DFT results

| formula | case | method | remark | recoil energy at the ejection threshold [eV] | threshold recoil energy divided by the unrelaxed removal energy |
|---|---|---|---|---|---|
| (100) surface of molybdenum, initially bare, with 7.6 nitrogen atoms added per square nanometer | recoil ejection of N from the surface, N knocked outward at 0° to the surface normal, starting 0.03 Å below the highest atom, 4 N-Mo bonds to the substrate, 0.79 nm² supercell at 0 K | r2SCAN molecular dynamics | this method missed its lab check on differences between elements' cohesive energies | 7.37 | 1.04 |
| (110) surface of copper, initially bare, with 2.8 sulfur atoms added per square nanometer | recoil ejection of S from the surface, momentum imparted along the outward normal to the topmost atom, S, held to the surface by 5 S-Cu bonds, 0.72 nm² surface cell at 0 K | r2SCAN molecular dynamics | this method missed its lab check on differences between elements' cohesive energies | 5.45 | 1.05 |